{"formula": "AgCu6Ge", "sg": "P-6m2", "xc": "DFT-r2SCAN", "intrinsic resistivity at 300 K [μΩ cm]": 9.0}
{"formula": "WVGeSi3", "sg": "Cm", "xc": "DFT-PBEsol", "intrinsic resistivity at 300 K [μΩ cm]": 15.6}
{"formula": "Ti2C (titanium carbide)", "sg": "Cmcm", "case": "lattice parameters set to Ti2O values", "xc": "DFT-PBEsol", "intrinsic resistivity at 300 K [μΩ cm]": 22.6}
{"formula": "ZrHf2C2", "sg": "Immm", "xc": "DFT-r2SCAN", "intrinsic resistivity at 300 K [μΩ cm]": 24.3}
{"formula": "Ti3WC4 (titanium tungsten carbide)", "sg": "R-3m", "xc": "DFT-r2SCAN", "intrinsic resistivity at 300 K [μΩ cm]": 36.2}
{"formula": "ZrNbW2N4 (zirconium niobium tungsten nitride)", "sg": "Pmm2", "xc": "DFT-PBEsol", "intrinsic resistivity at 300 K [μΩ cm]": 36.6}
{"formula": "NbMoCo2 intermetallic", "sg": "Cmmm", "xc": "DFT-PBEsol", "intrinsic resistivity at 300 K [μΩ cm]": 14.4}
{"formula": "Cu2Al7 intermetallic", "sg": "P-31m", "case": "lattice parameters set to Ag2Al7 values", "xc": "DFT-PBEsol", "remark": "doubtful", "intrinsic resistivity at 300 K [μΩ cm]": 8.9}
{"formula": "TaWAl intermetallic", "sg": "Fmm2", "xc": "DFT-PBEsol", "intrinsic resistivity at 300 K [μΩ cm]": 30.9}
{"formula": "Ni3Ga intermetallic", "sg": "I4/mmm", "xc": "DFT-PBEsol", "intrinsic resistivity at 300 K [μΩ cm]": 10.0}
{"formula": "TiPd4 intermetallic", "sg": "I4/m", "case": "lattice parameters set to TiCu4 values", "xc": "DFT-r2SCAN", "intrinsic resistivity at 300 K [μΩ cm]": 35.2}
{"formula": "Mg3Cu4Al intermetallic", "sg": "P4/mmm", "case": "lattice parameters set to Mg3Rh4Al values", "xc": "DFT-r2SCAN", "intrinsic resistivity at 300 K [μΩ cm]": 5.3}
{"formula": "TiRhCu2Al8 intermetallic", "sg": "P422", "xc": "DFT-PBEsol", "intrinsic resistivity at 300 K [μΩ cm]": 81.1}
{"formula": "TaCo intermetallic", "sg": "Cmcm", "xc": "DFT-PBEsol", "intrinsic resistivity at 300 K [μΩ cm]": 29.5}
{"formula": "LaAgZnAl2", "sg": "Imm2", "xc": "DFT-PBEsol", "intrinsic resistivity at 300 K [μΩ cm]": 20.4}
{"formula": "L12 YPd3", "xc": "DFT-r2SCAN", "intrinsic resistivity at 300 K [μΩ cm]": 6.9}
{"formula": "Ti3AsN2", "sg": "P63/mmc", "case": "lattice parameters set to Ti3AuN2 values", "xc": "DFT-PBEsol", "intrinsic resistivity at 300 K [μΩ cm]": 48.2}
{"formula": "Cu3Au-type Au3Li", "case": "lattice parameters set to Au3Cu values", "xc": "DFT-PBEsol", "intrinsic resistivity at 300 K [μΩ cm]": 7.5}
{"formula": "BaZnGa2Al intermetallic", "sg": "I-4m2", "xc": "DFT-PBEsol", "intrinsic resistivity at 300 K [μΩ cm]": 22.1}
{"formula": "YZr2Al intermetallic", "sg": "P4/mmm", "xc": "DFT-r2SCAN", "intrinsic resistivity at 300 K [μΩ cm]": 51.9}
{"formula": "Mo4ZnSiC2", "sg": "P-6m2", "case": "lattice parameters set to Mo4ZnGaC2 values", "xc": "DFT-PBEsol", "intrinsic resistivity at 300 K [μΩ cm]": 36.7}
{"formula": "Rh3Sn intermetallic", "sg": "P63/mmc", "xc": "DFT-PBEsol", "intrinsic resistivity at 300 K [μΩ cm]": 29.2}
{"formula": "MgTiCu2Ga2 intermetallic", "sg": "P-3m1", "xc": "DFT-r2SCAN", "intrinsic resistivity at 300 K [μΩ cm]": 13.9}
{"formula": "WRuIrRh", "sg": "Pmmm", "xc": "DFT-PBEsol", "intrinsic resistivity at 300 K [μΩ cm]": 9.8}
{"formula": "TiZrB2 (titanium zirconium boride)", "sg": "Amm2", "xc": "DFT-r2SCAN", "intrinsic resistivity at 300 K [μΩ cm]": 26.7}
{"formula": "TiIr intermetallic", "sg": "Cmcm", "case": "lattice parameters set to VIr values", "xc": "DFT-PBEsol", "intrinsic resistivity at 300 K [μΩ cm]": 22.3}
{"formula": "Hf3ZrCN2", "sg": "I4mm", "xc": "DFT-r2SCAN", "intrinsic resistivity at 300 K [μΩ cm]": 39.2}
{"formula": "Ir3In intermetallic", "sg": "I4/mmm", "xc": "DFT-PBEsol", "intrinsic resistivity at 300 K [μΩ cm]": 36.7}
{"formula": "BaZn intermetallic", "sg": "R-3m", "xc": "DFT-r2SCAN", "intrinsic resistivity at 300 K [μΩ cm]": 52.8}
{"formula": "WNb intermetallic", "sg": "Fd-3m", "xc": "DFT-PBEsol", "intrinsic resistivity at 300 K [μΩ cm]": 4.6}
{"formula": "Zr3ON", "sg": "R32", "xc": "DFT-PBEsol", "intrinsic resistivity at 300 K [μΩ cm]": 73.8}
{"formula": "MgRh2Zn", "sg": "Fm-3m", "case": "on the lattice of MgRh2Si", "xc": "DFT-r2SCAN", "intrinsic resistivity at 300 K [μΩ cm]": 4.8}